| Compound | Space group | System | Theory | Remark | Result |
|---|---|---|---|---|---|
| BaCuTeO6 | P312 | - | SevenNet-0 (machine-learned potential) | - | C44 29.21 GPa; isotropic Poisson ratio (VRH) 0.332; longitudinal wave velocity of the polycrystalline aggregate 4.758 km/s; transverse sound velocity vt of the polycrystalline aggregate 2.388 km/s; ΘD (elastic) 321.5 K |
| Ti5O2 | C2/c, monoclinic | (001) surface, 8.0 Å thin film | r2SCAN+rVV10 | doubtful: it includes the strain energy of another functional's geometry | specific surface energy 2.46 J/m^2 |
| W8Mo | I4/mmm, tetragonal | Mo_W⁰ (next to 2 Mo and 6 W), 27 atoms per supercell | r²SCAN | - | average outward relaxation of the first-neighbor shell around the defect -0.001 Å; maximum change in position of a host atom 0.001 Å |
| NbAu2Ag | Cm, monoclinic | Au_i⁰, supercell size: 36 atoms, reference: pure elements | TM | doubtful: it includes the strain energy of another functional's geometry | defect formation enthalpy ΔHf 3.79 eV |
| In2AlP3 | C2, monoclinic | Pb_In (site 2 of 3), 1-in-16 replacement | r²SCAN | - | lattice parameter a 5.766 Å; lattice constant b 17.34 Å; unit-cell edge length c 5.784 Å; mean distance between the dopant and its 4 nearest neighbours 2.682 Å; lattice volume change on a per-atom basis 1.034 % |
| CaTiIr2Ge | I-4m2, tetragonal | - | PET-OMAD-S (machine-learned potential) | - | Voigt–Reuss–Hill shear modulus 33.95 GPa; Hill-averaged Young's modulus 94.12 GPa; C11 151.9 GPa; C12 118.2 GPa; C13 123.0 GPa; C33 240.4 GPa |
| Fe2Rh8Zn2SnPb3 | I4/mmm | - | PBEsol | - | magnetic moment per atom 0.49 μ_B/atom |
| SrLa2 | - | (110) film, ~8 Å thick, outermost Sr replaced by Ba | WC | - | DOS near EF (about ±0.2 eV) 1.611 states/eV per atom |
| Sr4SnO6 | R-3c, rhombohedral | Sb_Sn, 1-in-4 replacement | MS-B86bl | doubtful: it includes the strain energy of another functional's geometry | ΔE_sub 1.72 eV |
| MnCo4Ni2 | Cm, monoclinic | - | PBEsol+SOC | - | magnetic moment per atom 0.92 μ_B/atom |
| YNb2Pd9 | I4/mmm, tetragonal | - | PBEsol | - | DOS near EF (about ±0.4 eV) 0.465 states/eV per atom |
| Mg7Sc7P2Se12 | P1, triclinic | well-separated dopants | PBEsol | - | DOS near EF (about ±0.4 eV) 0.484 states/eV per atom |
| BaRhTeO6 | - | (11-20) film, approximately 8 Å thick, indexed in the unit cell of the ordered structure | HSE06 | - | magnetic moment per atom 0.11 μ_B/atom |
| LaYCo2 | Amm2, orthorhombic | (010) surface, 4.0 Å thin film | PBEsol+SOC | - | largest local spin magnetic moment μ_spin 1.177 μ_B; highest atom-resolved orbital moment mL in absolute value 0.087 μ_B |
| SnGeS2Se2 | P2_1/m, monoclinic | - | HISS | - | calculated electronic band gap 1.31 eV |
| Nb5TiC6 | C2/m | neutral Nb vacancy (site 3 of 3), 36-atom cell | HSE06 | - | DOS near EF (about ±0.4 eV) 0.235 states/eV per atom |
| HfZrTi2N4 | P4mm, tetragonal | Pb_Ti (site 2 of 2), 1-in-8 replacement | HSE12 | - | DOS near EF (about ±0.4 eV) 0.228 states/eV per atom |
| Cu3Au-type TiPt3 | - | Zn_Ti, 1-in-8 replacement | vdW-DF3-opt2 | doubtful | DOS near EF (about ±0.4 eV) 0.457 states/eV per atom |
| Cr2AlB2 | Cmmm, orthorhombic | (100) surface, 7.3 Å thin film | PBEsol | - | calculated electronic band gap 0.00 eV |
| Cr3PtN | Pm-3m | B substituting for N, 1 in 8 | PBEsol+DMFT | - | max. long-lived d moment (PM state) 0.848 μ_B; maximum equal-time d-shell moment 2.210 μ_B |
| Hf2NiGeSi | C2/m, monoclinic | (010) surface, 5.8 Å thin film | PET-OMat-S (machine-learned potential) | - | specific surface energy 2.04 J/m^2 |
| PdCuAl2 | Fm-3m, cubic | (110) surface, 10.6 Å thin film | r2SCAN+SOC | - | work function Φ 4.76 eV |
| CaPdNi2 | R-3m | neutral Ca vacancy (6-fold site), 36-atom cell | PBEsol | - | DOS near EF (about ±0.4 eV) 1.089 states/eV per atom; spin polarisation near the Fermi level -24.23 %; net spin magnetic moment per cell 6.339 μ_B; largest local spin magnetic moment μ_spin 0.374 μ_B |
| TaNb15 | Cmmm, orthorhombic | O_i⁰, 32 atoms per supercell | TM | - | DOS near EF (about ±0.4 eV) 1.209 states/eV per atom |